When an O atom (neighbours Ga at 1.83 Å (which has 4 O), Zn at 1.88 Å (4 O), Zn at 2.02 Å (4 O)) in amorphous InGaZnO<sub>4</sub> cooled from the melt at 3 K/ps (quenched sample no. 7, free of defects, convolved with a 1 eV broadening function, energies calibrated on the observed peak of ZnO) is calculated with LAK with a full core hole on r2SCAN geometries (remark: not checked against measurements; a learned potential made the glass), the peak cross-section of the O K-edge absorption (1st of 4 peaks) is 1.11 Mb, the peak cross-section of the O K-edge absorption (2nd of 4 peaks) is 0.90 Mb, the peak cross-section of the O K-edge absorption (3rd of 4 peaks) is 0.53 Mb and the peak cross-section of the O K-edge absorption (4th of 4 peaks) is 0.52 Mb.
When an O atom (neighbours Ga at 1.85 Å (which has 4 O), Ga at 1.88 Å (5 O), In at 2.21 Å (5 O); 3.9 Å from the defect) at an O vacancy (charge +2; the missing O was bonded to 2 In and 1 Ga; nearest metals In at 2.1 Å, In at 2.7 Å, Ga at 3.0 Å, Ga at 3.0 Å and Ga at 3.2 Å) in amorphous InGaO_x (In/Ga = 1/1) (convolved with a 1 eV broadening function, energies calibrated on the observed peak of ZnO) is calculated with r2SCAN with half a core hole (remark: not checked against measurements; a learned potential made the glass; includes a lasting rearrangement of the glass), the peak cross-section of the O K-edge absorption (1st of 2 peaks) is 1.12 Mb and the peak cross-section of the O K-edge absorption (2nd of 2 peaks) is 1.23 Mb.